Rh substituting for Pt (4-fold site) in La2CoPt3Ge4 (C222) (1 in 9) was studied in DFT (r2SCAN) (remark: doubtful), where its substitution energy equals 0.3 eV. Within MS-PBEl, Cl replacing N (next to 6 Hf) in Hf3ZrCN2 (R3m) (on 1 of 8 sublattice sites) (remark: doubtful: it includes the strain energy of another functional's geometry) is found to have a substitution energy of 3.8 eV. Within hybrid DFT (HSE06), Bi substituting for Sb (4-fold site) in BaPdZnSb2 (Cmme) (1 in 12) is found to have a substitution energy of 0.3 eV. Within DFT (PBEsol), Zn replacing Pd in SrPd4In6 (I-42m) (on 1 of 12 sublattice sites) is found to have a substitution energy of 0.8 eV. I substituting for Se (site 2 of 3) in Mg2CdSe3 (Cc) (1 in 18) was studied in DFT (r2SCAN), where its substitution energy equals 2.1 eV. Within BEEF-vdW, Cl replacing O (site 1 of 3) in Ca2Co3O8 (C2/m) (on 1 of 16 sublattice sites) (remark: doubtful: it includes the strain energy of another functional's geometry) is found to have a substitution energy of 1.5 eV. Within PET-OMat-S (machine-learned potential), In substituting for Sn in SnGe3SeTe3 (Pm) (1 in 4) is found to have a substitution energy of 0.0 eV. Within DFT (LDA), Sb replacing S (site 1 of 3) in Ta4MoS3Se7 (Cm) (on 1 of 9 sublattice sites) (remark: doubtful: it includes the strain energy of another functional's geometry) is found to have a substitution energy of 2.4 eV.